Calculated properties

| compound | system | method | remark | mean H-N ICOHP (added H bonded to 1 N) [eV] | mean H-N bond order ICOBI (added H bonded to 1 N) |
|---|---|---|---|---|---|
| AlN(10-10), with one OH on each top Al and one H on each top N, after adsorbing 2.2 HF per nm² | 0.93 nm² cell | r2SCAN+rVV10 | a rebuilt layer, which a real surface needn't reach; from a provisional projection; the starting surface has a lower form | -8.80 | 0.87 |
| GaN(0001), with OH on three in four of the top Ga atoms and H2O on the rest, after adsorbing 5.7 HCl per nm² | 1.05 nm² cell | r2SCAN+rVV10 | a rebuilt layer, which a real surface needn't reach; from a provisional projection; the polar slab has an unscreened field; the starting surface has a lower form | -8.96 | 0.81 |